DFT results

ScCu2InO4 (space group P-3m1), -1% biaxial strain parallel to (0001) by DFT-PBEsol -> volume per atom 12.9 Å³ per atom
ordered Hf0.2Zr0.6Ti0.2N (space group Cm), uniaxially strained by +1.2% along [001] by DFT-PBEsol -> volume per atom 11.3 Å³ per atom